PET-OMat-S (machine-learned potential) predicts that zircon LuVO4 (+4.5% [001] uniaxial strain) has a frequency of the lowest Γ-point optical mode (negative values denote imaginary frequencies) of 76.00 cm^-1.

vdW-DF predicts that SrZrPd2P2 [No. 160] has a density of electronic states g(E) within roughly 0.2 eV on either side of the Fermi level of 0.135 states/eV per atom.